DFT results

When a P interstitial in trinickel aluminide [Pm-3m] (1 bar P2 atmosphere, in the absence of compound formation) is calculated with r2SCAN (remark: not checked against measurements; run without spin, though r2SCAN would give the crystal moments), the common logarithm of the equilibrium P-to-host atom ratio in solid solution at 400 °C is -2.1 and the common logarithm of the equilibrium P-to-host atom ratio in solid solution at 800 °C is -3.4.

When a P interstitial in titanium nitride [Fm-3m] (P pushes one N aside and takes its lattice position, P2 atmosphere at 1 bar, barring compound formation) is calculated with r2SCAN+rVV10 on rescaled r2SCAN geometries (remark: not checked against measurements; the small cell strains the interstitial, raising its energy), the common logarithm of the equilibrium P-to-host atom ratio in solid solution at 100 °C is -104.6, the common logarithm of the equilibrium P-to-host atom ratio in solid solution at 400 °C is -59.9 and the common logarithm of the equilibrium P-to-host atom ratio in solid solution at 800 °C is -39.1.

When a P interstitial in iridium monosilicide [Pnma] (P pushes one Si aside and takes its lattice position, P2 atmosphere at 1 bar, barring compound formation) is calculated with r2SCAN+rVV10 on rescaled r2SCAN geometries (remark: not checked against measurements; the lowest interstitial has a host atom off its site, which may take a high barrier to reach; in the undisturbed crystal it would dissolve less, bind to vacancies more strongly and perhaps move faster), the common logarithm of the equilibrium P-to-host atom ratio in solid solution at 100 °C is -16.9, the common logarithm of the equilibrium P-to-host atom ratio in solid solution at 400 °C is -11.4 and the common logarithm of the equilibrium P-to-host atom ratio in solid solution at 800 °C is -8.8.

We ran RPBE on rescaled r2SCAN geometries on a P interstitial in tantalum carbide [Fm-3m] (P kicks out one C and occupies its site, PH3 and H2 partial pressures of 1 bar each, neglecting compound formation) (remark: not checked against measurements; the small cell strains the interstitial, raising its energy) and found that its common logarithm of the equilibrium P-to-host atom ratio in solid solution at 100 °C is -92.9, its common logarithm of the equilibrium P-to-host atom ratio in solid solution at 400 °C is -50.9 and its common logarithm of the equilibrium P-to-host atom ratio in solid solution at 800 °C is -31.2.

When a P interstitial in zirconium disilicide [Cmcm] (P pushes one Si aside and takes its lattice position, P2 atmosphere at 1 bar, barring compound formation) is calculated with r2SCAN+rVV10 on rescaled r2SCAN geometries (remark: not checked against measurements), the common logarithm of the equilibrium P-to-host atom ratio in solid solution at 100 °C is -30.0, the common logarithm of the equilibrium P-to-host atom ratio in solid solution at 400 °C is -18.6 and the common logarithm of the equilibrium P-to-host atom ratio in solid solution at 800 °C is -13.2.

When a P interstitial in niobium trialuminide [I4/mmm] (1 bar P2 atmosphere, in the absence of compound formation) is calculated with RPBE on rescaled r2SCAN geometries (remark: not checked against measurements), the common logarithm of the equilibrium P-to-host atom ratio in solid solution at 100 °C is -48.4, the common logarithm of the equilibrium P-to-host atom ratio in solid solution at 400 °C is -28.9 and the common logarithm of the equilibrium P-to-host atom ratio in solid solution at 800 °C is -19.7.

When a P interstitial in AlOs [Pm-3m] (1 bar P2 atmosphere, in the absence of compound formation) is calculated with PBEsol on rescaled r2SCAN geometries (remark: not checked against measurements), the common logarithm of the equilibrium P-to-host atom ratio in solid solution at 100 °C is -38.6, the common logarithm of the equilibrium P-to-host atom ratio in solid solution at 400 °C is -23.7 and the common logarithm of the equilibrium P-to-host atom ratio in solid solution at 800 °C is -16.7.

We ran PBEsol on rescaled r2SCAN geometries on P trapped at a vacancy in Pd [Fm-3m] (vacancies in equilibrium, under 1 bar each of PH3 and H2, if no compound forms) (remark: not checked against measurements; run without spin, though r2SCAN would give the crystal moments; beyond the dilute limit, so only a formal value) and found that its common logarithm of the equilibrium P-to-host atom ratio in solid solution at 100 °C is 19.9, its common logarithm of the equilibrium P-to-host atom ratio in solid solution at 400 °C is 12.1 and its common logarithm of the equilibrium P-to-host atom ratio in solid solution at 800 °C is 8.6.

We ran r2SCAN on rescaled RPBE geometries on the P–vacancy complex in cobalt [P6_3/mmc] (ferromagnetic, equilibrium vacancy concentration, p(P2) = 1 bar, assuming no compound formation) (remark: not checked against measurements; this functional tends to overestimate metals' moments; beyond the dilute limit, so only a formal value) and found that its common logarithm of the equilibrium P-to-host atom ratio in solid solution at 100 °C is 15.5, its common logarithm of the equilibrium P-to-host atom ratio in solid solution at 400 °C is 6.8 and its common logarithm of the equilibrium P-to-host atom ratio in solid solution at 800 °C is 2.9.

When a P interstitial in cobalt disilicide [Fm-3m] (P pushes one Co aside and takes its lattice position, P2 atmosphere at 1 bar, barring compound formation) is calculated with PBEsol on rescaled r2SCAN geometries (remark: not checked against measurements), the common logarithm of the equilibrium P-to-host atom ratio in solid solution at 100 °C is -2.1, the common logarithm of the equilibrium P-to-host atom ratio in solid solution at 400 °C is -3.1 and the common logarithm of the equilibrium P-to-host atom ratio in solid solution at 800 °C is -3.5.

When the P–vacancy complex in tungsten [Pm-3n] (energetically preferred inequivalent W site, equilibrium vacancies, partial pressure of P2 1 bar, compound formation excluded) is calculated with r2SCAN+rVV10 on rescaled r2SCAN geometries (remark: not checked against measurements), the common logarithm of the equilibrium P-to-host atom ratio in solid solution at 100 °C is -2.7, the common logarithm of the equilibrium P-to-host atom ratio in solid solution at 400 °C is -3.2 and the common logarithm of the equilibrium P-to-host atom ratio in solid solution at 800 °C is -3.3.